compound & case & functional & minimum W-As distance between adsorbate W and surface As [angstrom] & largest W-F bond length change, adsorbed minus free molecule [angstrom] \\
\hline
WF₆ on a 2×2 GaAs(100) surface terminated in As dimers, one H per dimer & not dissociated, surface concentration 0.78E14 cm-2 & r²SCAN+rVV10 & 2.78 & 0.064 \\